Calculated properties

Nb substituting for Ti in NiAs-type TiSe in P63/mmc (1 in 18) was studied in AM05 (remark: doubtful: it includes the strain energy of another functional's geometry), where its substitution energy equals 0.94 eV.
The (100) surface of In4GaP5 in I-4m2 (8.2 Å film) was studied in HSE06 hybrid DFT, where its ionization potential (IP) equals 5.65 eV.